- ordered Sr0.5Ca0.5O2 (C2): r²SCAN (remark: signs depend on the cell's orientation) Pockels coefficient (r61) 0.05 pm/V, Pockels coefficient (r12) 0.00 pm/V
- Pt2Se3Tl (P-3m1): r²SCAN energy above hull 0.0 meV/atom, cohesive energy 4.03 eV/atom, density 9.51 g/cm³, formation energy with spin-orbit coupling -0.489 eV/atom
- O8Pd4Sr (R-3m): PBEsol+U static dielectric constant 10.3
- Cu2Nb8O21 (C2/m), holes: HSE06 with spin–orbit coupling (remark: The holes are so heavy that they may hop rather than move in bands, which the calculation assumes) highest power factor over relaxation time (300 K) 9.3 ×10¹⁰ W/(m K² s), highest power factor over relaxation time (600 K) 8.4 ×10¹⁰ W/(m K² s), highest power factor over relaxation time (900 K) 6.8 ×10¹⁰ W/(m K² s)
- Pd7Ga3 (C2/m): r²SCAN superconducting temperature at other mu star (0.10) 0.00 K, superconducting temperature at other mu star (0.16) 0.00 K
- CaGeO6W (P-31c): r²SCAN highest phonon frequency 812 cm-1, mean phonon frequency 388 cm-1, Debye temperature of the mean phonon frequency 743 K, widest phonon gap 50 cm-1, zero point energy 72.1 meV/atom, isochoric specific heat at 298 K 0.419 J/(g K)
- dilithium naphthalenedicarboxylate (P21/c), holes in the valence band: r²SCAN with spin–orbit coupling Seebeck coefficient at 300 K (doping 1e+18 per cm³) 716 μV/K, Seebeck coefficient at 300 K (doping 1e+19 per cm³) 517 μV/K, Seebeck coefficient at 300 K (doping 1e+20 per cm³) 318 μV/K, Seebeck coefficient at 300 K (doping 1e+21 per cm³) 118 μV/K
- CeEr3S6 (P21/m), at 600 K: r²SCAN lattice thermal conductivity within one 100 nm grain (a) 1.1 W/(m K), lattice thermal conductivity within one 100 nm grain (b) 1.8 W/(m K), lattice thermal conductivity within one 100 nm grain (c) 1.3 W/(m K)